We ran PBE on B4O7Sr in C2 and found that its ρ is 3.87 g/cm³ and its cohesion energy is 6.63 eV per atom. When B4O7Sr (orthorhombic, Pmn21) is measured, the density is 4.01 g/cm³ (single crystal).

We ran PBE on BaTiO3 in Amm2 and found that its formation energy from the elements is -3.1 eV per atom. Experimentally, BaTiO3 (P4mm) has a formation enthalpy of -1659.8 kJ/mol, or -3.4405 eV/atom (298 K).

When IIrTe in F-43m is calculated with r²SCAN+D4, the magnetic moment per atom is 0.0 Bohr magnetons per atom.

We ran r²SCAN+rVV10 on UO2(OH)2·H2O in Ima2 and found that its formation energy from the elements is -1.9 eV per atom. In the lab, UO3(H2O)2 (phase not stated) shows a formation enthalpy of -446.2 kcal/mol (298 K).